According to r²SCAN on HSE06 geometries, Nb on Hf's site next to Si on Hf's site in monoclinic HfO2 in P21/c (charge 0, spin 1/2, about C1 symmetry, nucleus: O with 3 Hf at 2.11 to 2.24 Å and 1 Nb at 2.21 Å, 2.21 Å from the atom with the most spin) has a nuclear quadrupole coupling constant of ¹⁷O of -1.17 MHz and a Voronoi spin population of the atom of 0.033 electrons.